Calculated properties

orthorhombic Nb2BN (space group No. 63); PBE; shear modulus: 177.5 GPa; Young's modulus: 441 GPa
monoclinic gold(V) fluoride (space group No. 15); r2SCAN+rVV10; shear modulus: 14 GPa; Young's modulus: 36 GPa
hexagonal InZnLa (space group No. 194); r2SCAN; shear modulus: 42 GPa; Young's modulus: 103 GPa
tetragonal CdTl2GeTe4 (space group No. 121); r2SCAN+rVV10; shear modulus: 13 GPa; Young's modulus: 35 GPa
quartz-type aluminum orthoarsenate; r2SCAN; shear modulus: 27 GPa; Young's modulus: 64 GPa
CsRhO2 (space group C2/m); r2SCAN+rVV10; shear modulus: 14.3 GPa; Young's modulus: 38.3 GPa
KAg2GeTe4 (space group I-42m); r2SCAN; shear modulus: 10 GPa; Young's modulus: 27 GPa
monoclinic Be2Y2O5 (space group No. 15); r2SCAN; shear modulus: 97 GPa; Young's modulus: 243 GPa